Pt4Pd3Si in I4/mmm, +3.38% shear strain between [110] and [001] by rev-vdW-DF2 => D(E) averaged from about 0.2 eV below to about 0.2 eV above E_F 1.003 states/eV per atom
Al2ScN3 in P3m1, no. 156 by r2SCAN => lowest zone-center optical phonon frequency (negative if imaginary) 123.1 cm^-1, mean phonon thermal conductivity κ_ph at a temperature of 300 K 93.95 W/m-K, basal-plane (⊥ c) lattice thermal conductivity at T = 300 K 116.6 W/m-K, c-axis lattice thermal conductivity at 300 K 48.58 W/m-K, isotropic average of the lattice thermal conductivity tensor at 300 K in the absence of isotopic disorder 94.03 W/m-K
La4Se3S3 in Pmc2_1, no. 26 by HSE06 => calculated band gap 1.53 eV
cubic double perovskite MnSr2TeO6 by SCAN (remark: not the ground state) => magnetization M 0.22 μB per atom
Al3CoMn2 in P4/mmm, no. 123 by PBEsol => magnetization M 0.75 μB per atom
Cs3RbTe2 in P-4m2 by r2SCAN+D3(BJ) => harmonic average of the effective mass of holes over crystal directions 1.988 mₑ
Zr2NaSbTe2 in R-3m, no. 166 by PBEsol => atomic volume 26.5 Å³ per atom
Ca3Na3P2Sb in P-62m, no. 189 by r2SCAN => electron band mass 0.27 mₑ